At the PBEsol on HSE06 geometries level, Al on Ga's site next to Li on Ga's site in wurtzite GaN (P63mc) (charge -1, spin 1/2, about C1 symmetry, nucleus: Ga with 4 N at 1.93 to 1.96 Å, 1.94 Å from the atom with the most spin, the higher in isotropic coupling's size of 2 such) (remark: the isotropic part lacks core polarization) shows an isotropic ⁶⁹Ga hyperfine coupling a of -67.9 MHz and an axial ⁶⁹Ga hyperfine coupling b (A∥ = a + 2b) of 1.58 MHz.